First-principles data

| compound | space group | system | theory | remark | result |
|---|---|---|---|---|---|
| WAl5 | P6322 | As substituting for Al (site 2 of 3), 1 in 40 | r2SCAN | - | N(E) within ~0.4 eV of E<sub>F</sub> 0.215 states/eV per atom |
| MnPd2Au3Ni6 | Pmm2 | - | BEEF-vdW | doubtful: it includes the strain energy of another functional's geometry | energy of mixing ΔE<sub>mix</sub> (reference states: MnPd<sub>5</sub>Ni<sub>6</sub> and MnAu<sub>5</sub>Ni<sub>6</sub>, both in space group Pmm2) -7.069 meV per atom |